1. AlGaBAs<sub>3</sub> (Imm2): vdW-DF3-opt2 (remark: doubtful: it includes the strain energy of another functional's geometry) formation energy -0.1 eV per atom
2. CdHg2Te3 (F222), (110) surface, 7.5 Å film: PBEsol E<sub>vac</sub> − E<sub>F</sub> 4.7 eV
3. Ni4PdAlGa2 (P4/mmm): r²SCAN volume per atom 12 Å^3/atom
4. post-perovskite CoNaF<sub>3</sub>: r²SCAN largest atomic spin magnetic moment 2.685 Bohr magnetons; vs lab value: CoNaF3 (Pnma): ordered moment = 3.4 μB (for Co, 4.2 K)
5. BiZrSc (I4/mmm), neutral v<sub>Sc</sub> defect, 30-atom cell, from the pure elements: r2SCAN+SOC E<sub>f</sub> 1.5 eV
6. SnGa<sub>2</sub>In<sub>2</sub>O<sub>8</sub> (P-1), Al<sub>In</sub> defect, 1 in 4: GW (G0W0 from r2SCAN) computed largest gap near E<sub>F</sub> 3.533 eV, computed E<sub>LUMO</sub> − E<sub>HOMO</sub> 3.533 eV
7. Sn<sub>2</sub>Y<sub>3</sub>Ge<sub>2</sub> (Cmcm): BLYP (remark: doubtful: it includes the strain energy of another functional's geometry) enthalpy of mixing ΔH<sub>mix</sub> from the Cmcm end members Y<sub>3</sub>Ge<sub>4</sub> and Y<sub>3</sub>Sn<sub>4</sub> 2.856 meV atom⁻¹
8. PuSb (Fm-3m), (001) surface, 6.1 Å film: PBEsol net spin moment 2.5 μB/atom
9. ZnCaSbH (R-3m), (11-20) surface plane, 10.8 Å film: r²SCAN γ<sub>surf</sub> 0.5 J/m²
10. CdS (R3m), (11-20) surface plane, 8.2 Å film: PBEsol γ<sub>surf</sub> 0.4 J/m²
11. AlPtMnTi (F-43m): PBEsol Voigt–Reuss–Hill shear modulus 109.2 GPa, aggregate Young's modulus Y (VRH) 279.3 GPa, elastic stiffness coefficient c<sub>11</sub> 354.0 GPa, elastic stiffness coefficient c<sub>12</sub> 138.9 GPa, elastic stiffness coefficient c<sub>44</sub> 110.3 GPa
12. Cu<sub>4</sub>PdNb (F-43m), neutral Cu<sub>Pd</sub> defect, 24-atom cell, from the pure elements: rVV10 (remark: doubtful: it includes the strain energy of another functional's geometry) E<sub>f</sub> 1.1 eV
13. Hf<sub>2</sub>Be<sub>17</sub> (R-3m), Zr<sub>Hf</sub> defect, 1 in 4: HSE06 mean density of states in a window of roughly ±0.4 eV centred on E<sub>F</sub> 0.134 states/eV per atom
14. InGa2P3 (C2), (100) surface, 17.7 Å film: WC (remark: doubtful: it includes the strain energy of another functional's geometry) γ<sub>surf</sub> 0.8 J/m²
15. SnZr<sub>3</sub> (Pm-3m), (111) surface plane, 12.7 Å film: r²SCAN γ<sub>surf</sub> 1.5 J/m²
16. MoPAs (C2/m), neutral Mo<sub>As</sub> defect, 36-atom cell: r²SCAN avg. 1NN radial relaxation around the defect (+ outward, − inward) -0.021 Å, displacement d<sub>max</sub> of the most displaced host atom 0.103 Å
17. Au<sub>5</sub>Ta (C2/m), (100) surface plane, 17.9 Å film: HISS (remark: doubtful: it includes the strain energy of another functional's geometry) γ<sub>surf</sub> 1.0 J/m²
18. In<sub>2</sub>AuLa<sub>3</sub>Mg<sub>3</sub> (P31m), neutral v<sub>La</sub> defect, 27-atom cell: r2SCAN+SOC mean density of states in a window of roughly ±0.4 eV centred on E<sub>F</sub> 0.823 states/eV per atom
19. Y<sub>2</sub>LaB<sub>6</sub> (R-3m): AM05 mean density of states in a window of roughly ±0.4 eV centred on E<sub>F</sub> 0.415 states/eV per atom
20. Nb<sub>2</sub>TaSi<sub>2</sub> (P4/mbm): PBEsol minimum optical phonon frequency ω<sub>min</sub> at the Γ point (imaginary modes negative) 90.78 1/cm
21. La4Cs4SeS3Te4 (R3m): PBEsol incompressibility 32 GPa
22. SnFr<sub>2</sub>I<sub>4</sub> (I4/mmm): PET-MAD-S 1.6+D3(BJ) (machine-learned potential) formation energy -1.5 eV per atom
23. BaFeN3 (C2/m), (010) surface, 4.4 Å film: HSE06 E<sub>vac</sub> − E<sub>VBM</sub> 2.9 eV
24. Sr5Ge3 (I4/mcm), Sb substituting for Ge (9-fold site), 1 in 12: r²SCAN mean density of states in a window of roughly ±0.4 eV centred on E<sub>F</sub> 0.333 states/eV per atom